Simulation summary

formula, space group, system, functional, remark, substitution energy E_sub [eV]
Sc2NO, R-3m, "Lu substituting for Sc, 1 in 26", DFT-PBEsol, -, 0.55
tetragonal Co3NiSi8, P4/mmm, "manganese incorporated on the cobalt sublattice (site 1 of 2), 1 in every 12 substituted", SevenNet-l3i5 (machine-learned potential), -, 0.17
PbSnTe2, Amm2, "Al substituting for Sn, 1 in 6", DFT (LDA), doubtful: it includes the strain energy of another functional's geometry, 0.30
monoclinic BeZn5S3Se3, Cm, "arsenic incorporated on the sulfur sublattice (site 2 of 3), 1 in every 9 substituted", DFT-HSE06, -, 2.66
orthorhombic Pt2Al, Pnma, "cadmium incorporated on the aluminum sublattice, 1 in every 8 substituted", MACE-MPA-0 (machine-learned potential), -, 2.28
tetragonal KFeAs, P4/nmm, "copper incorporated on the iron sublattice, 1 in every 8 substituted", DFT-r2SCAN, doubtful: it includes the strain energy of another functional's geometry, -0.56
orthorhombic Pd3Bi, Pmma, "silicon incorporated on the bismuth sublattice (site 2 of 2), 1 in every 8 substituted", DFT-r2SCAN, -, -0.37
triclinic ordered WS1.5Se0.5, P1, "tellurium incorporated on the sulfur sublattice (site 2 of 3), 1 in every 18 substituted", DFT (LDA), doubtful: it includes the strain energy of another functional's geometry, 1.86
natisite-type Na2TiGeO5, -, "antimony incorporated on the germanium sublattice, 1 in every 4 substituted", r²SCAN+D3(BJ)-ATM, -, 3.21
orthorhombic SrZn2O3, Immm, "gallium incorporated on the zinc sublattice, 1 in every 18 substituted", DFT-HSE06, doubtful: it includes the strain energy of another functional's geometry, 0.59
CaNi3Si2, P6/mmm, "Ge substituting for Si, 1 in 12", DFT-HSE06, -, 0.40
trigonal Mn2N, P-31m, "carbon incorporated on the nitrogen sublattice (site 1 of 2), 1 in every 9 substituted", r²SCAN+rVV10, -, 0.79